DFT results

When hafnium zirconium titanium oxide (HfZr₂TiO₈) [C222, No. 21] is calculated with GW (G0W0@PBE), the theoretical smallest direct gap is 4.803 eV.